Calculated properties

Crystal; System; Method; Remark; ΔE_ads relative to the clean surface (positive = weaker adsorption) [eV]
chd adsorbed on Ru(0001) precovered with 1.3 dmpd per nm²; 1.59 nm² cell, chd: 1,3-cyclohexadiene, dmpd: 2,4-dimethylpentadienyl; optB88-vdW//rev-vdW-DF2; "the same calculation in rev-vdW-DF2 missed its lab check on clean surfaces; the clean surface's cell may differ in width"; 0.27